Computed values

At the RPBE-D3//r²SCAN+rVV10 level, GaEt3 adsorbed on Si(100)-(2×1), with one Cl on each dimer atom (associative (non-dissociative) adsorption at 0.85 nm⁻²) (remark: not checked against measurements; at best metastable, as a reacted form is lower in r2SCAN+rVV10) shows an adsorption energy E$_{ads}$ (negative = exothermic) of -0.46 eV. According to r²SCAN+rVV10, RuCp2 adsorbed on bare RuO2(110) (associative (non-dissociative) adsorption at 0.85 nm⁻²) (remark: this method missed its lab check; the slab's magnetism is unchecked; the slab's magnetism is probably much exaggerated) has an adsorption energy E$_{ads}$ (negative = exothermic) of -1.26 eV. At the rev-vdW-DF2 level, trimethylchlorosilane adsorbed on clean NiAl(110) (associative (non-dissociative) adsorption at 1.08 nm⁻²) (remark: the same calculation in r2SCAN+rVV10 missed its lab check) shows an adsorption energy E$_{ads}$ (negative = exothermic) of -0.42 eV. At the r²SCAN+rVV10//rev-vdW-DF2 level, the MoO$_2$Cl$_2$ adsorbate on a tetragonal MoSi$_2$(112) slab with Si termination and a pre-existing Cl adlayer of 4.8 atoms nm⁻² (surface cell area 1.24 nm²) (remark: the same calculation in rev-vdW-DF2 missed its lab check on clean surfaces; the surface itself rearranges; the layer rearranges into a higher form than its reference, and a lower one may exist) shows an E$_{ads}$ (negative if bound) of -1.80 eV. At the rev-vdW-DF2 level, CH$_3$ on Si-terminated NbSi$_2$(10$\bar{1}$2) (remark: this method missed its lab check) shows an E$_{ads}$ (negative if bound) of -2.55 eV and an energy of formation from CH$_4$(g) and H$_2$(g) of -0.09 eV. According to optB88-vdW//rev-vdW-DF2, cyclo[CH2CH2CH2CH2CH2] adsorbed on W(110) (remark: the same calculation in rev-vdW-DF2 missed its lab check) has an E$_{ads}$ (negative if bound) of -0.64 eV and an energy of formation from CH$_4$(g) and H$_2$(g) of 2.84 eV. At the RPBE-D3//r²SCAN+rVV10 level, SiH2Cl2 adsorbed on bare rutile SnO2(110) (coverage 0.78 per nm², intact) (remark: not checked against measurements; depends on the slab's thickness; at best metastable, as a reacted form is lower in r2SCAN+rVV10) shows an adsorption energy E$_{ads}$ (negative = exothermic) of -0.73 eV. At the r²SCAN+rVV10 level, CoCp(CO)2 adsorbed on bare Ge(100), with buckled dimers (p(2×2)) (coverage 0.78 per nm², intact) (remark: this method missed its lab check) shows an adsorption energy E$_{ads}$ (negative = exothermic) of -1.32 eV.